First-principles data

compound & case & method & remark & result \\
\hline
hydroxylated m-HfO$_{2}$($\bar{1}$11) with terminal and bridging OH coverages of 2.3 and 2.3 nm⁻² & surface Hf atom (bonded to 6 O, and to N of the adsorbate; 1.5 Å below the adsorbate-free surface's top heavy atom; one of 2 alike) beside intact adsorbed Al(NMe2)3, coverage 0.76 per nm² & HSE06 ΔSCF on r2SCAN+rVV10 geometries & its lab check passed, but had no case like this; less sure, as electrons probably drifted into a level that the hole pulls down; less sure for a transition metal in a compound & Hf 4f7/2 binding energy shift relative to the substrate peak 0.09 eV \\
O diffusion into the Co/Si-terminated CoSi(100) surface & the most weakly bound atom of an adsorbed layer of 10.3 O atoms/nm² (8 per cell), with the others left on the surface, from its most stable site on the surface to that up to 2.15 Å deep & BEEF-vdW on rescaled rev-vdW-DF2 geometries & not checked against measurements; metastable, as a structure with a displaced host atom lies lower; the highest saddle may be that of a move along the surface; the saddle leads to a state with another adatom moved & overall energy barrier without zero-point correction 1.53 eV \\
amorphous In-Zn mixed oxide with a molar In-to-Zn ratio of 5:1 & In atom (bonded to 6 O; 2.86 Å from the defect) at interstitial H (charge -1; as a hydroxyl; nearest metals In at 2.5 Å, In at 2.5 Å, In at 2.6 Å, In at 2.9 Å and In at 2.9 Å) & r2SCAN meta-GGA & such values missed their lab check, which had only other elements; a learned potential made the glass; the structure isn't a minimum in HSE06; it may ionize in a larger cell; metals trap two of the electrons, and in HSE06 such forms are almost never as stable as charge +1; includes a lasting rearrangement of the glass & C_Q(¹¹⁵In) 391 MHz; EFG tensor asymmetry 0.58 \\
initially bare Si(100), with buckled dimers (p(2×2)), after adding 10.2 Cl per nm² & one impact of a neutral 50 eV Ar atom, incident along the normal, aimed at a point 0.1 Å from the middle of the widest gap between the top atoms, on a line that passes 0.29 Å from Cl 1.1 Å below the top and 0.60 Å from Si 3.0 Å below the top, slab at 0 K & r2SCAN molecular dynamics & the slab is thin for this impact; one trajectory, not a mean & E$_{kin}$ of the remaining atoms at the final time step (530 fs) 6.91 eV; ΔE$_{pot}$(t$_{end}$ = 530 fs) 17.45 eV; accumulated damping loss E$_{damp}$ to the surrounding solid at the last time step (t = 530 fs) 24.91 eV \\